First-principles data

r2SCAN run on Ba3SrNb2O9 (space group P-3m1, no. 164) finished: net magnetic moment μ = 0.00 μ_B/atom
r2SCAN run on Zr8O2N3 (space group R-3m, no. 166) finished: B_0 = 179 GPa